Simulation summary

Compound; Space group; System; Functional; Remark; Result
Al6 La5 Nd1 O18; P321; -; r²SCAN; 4f moments left out; magnetic moment per atom 0.00 μB/atom
BiMgO3; R3; (01-12) surface; r²SCAN; may be polar; surface energy γ 0.65 J m-2
Ba1 O3 Sb1; I4/m; -; r²SCAN; -; V/N 15.3 A^3/atom
In1 Nd2 O6 Sc1; P31m; gap: G0W0; G0W0 from r2SCAN; 4f levels left out; computed minimum direct G0W0 band gap without excitonic effects 4.73 eV
Ga1 Mg2 N4 Sb1; I-4; -; r²SCAN; -; V/N 12.9 A^3/atom
WB3; P-3m1; (01-11) surface; r²SCAN; -; surface energy γ 3.34 J m-2
Co1 O8 Sn1 Ta2; Immm; -; r2SCAN+U; -; "maximum local moment m_max 2.62 μ_B; saturation magnetisation μ_0M_s 0.00 T; energy of the lowest non-ferromagnetic order relative to the ferromagnetic state -5 meV per magnetic atom"
Lu1 Na2 O2; P-3m1; -; r2SCAN+rVV10; -; computed band gap E_g 0.00 eV